Calculations on the reaction C2H5Br(g) + e⁻ → CH2Br⁻(g) + CH3(g) (parent molecule: bromoethane) with CCSD(T)//ωB97X-D3(BJ) (remark: not checked against measurements) yield a thermodynamic threshold (T = 0 K) of 2.90 eV.
With B2GP-PLYP-D3(BJ)//ωB97X-D3(BJ), we obtain for the gas-phase dissociative electron attachment e⁻ + MnMe(CO)4 → Mn(CO)4⁻ + CH3 (remark: not checked against measurements) a thermodynamic threshold (T = 0 K) of -1.00 eV.
Calculations on the gas-phase dissociative ionization e⁻ + HfF4(SMe2) → HfF3(SMe2)⁺ + F + 2 e⁻ with B2GP-PLYP-D3(BJ)//ωB97X-D3(BJ) (remark: not checked against measurements) yield a thermodynamic threshold (T = 0 K) of 12.65 eV.
Calculations on electron-impact cracking of WCl2(NH2) gas to WCl(NH2)⁺ + Cl + 2e⁻ with PBE0-D3(BJ)//ωB97X-D3(BJ) (remark: not checked against measurements) yield a thermodynamic threshold (T = 0 K) of 11.89 eV.